First-principles data

An In atom (neighbours O at 2.05, 2.09, 2.14, 2.15 and 2.28 Å; nearest metal Zn at 2.83 Å; 4.32 Å from the defect) at an O vacancy (charge +1; the missing O was bonded to 1 In, 1 Ga and 1 Zn; nearest metals In at 2.0 Å, Zn at 2.0 Å, Ga at 2.6 Å, Ga at 3.2 Å and In at 3.8 Å) in a-InGaZnO4 model prepared by cooling at 3 K/ps was studied in LAK on r2SCAN geometries (remark: not checked against measurements; a learned potential made the glass; it may ionize in a larger cell; the isotropic part lacks core polarization; this form is never the stable one in HSE06), where its isotropic ¹¹⁵In HFCC equals 94.0 MHz, its smallest-magnitude eigenvalue of the In-115 hyperfine matrix equals 92.0 MHz, its principal ¹¹⁵In hyperfine coupling constant of intermediate magnitude equals 92.0 MHz and its largest-magnitude principal value of the ¹¹⁵In hyperfine tensor equals 98.0 MHz.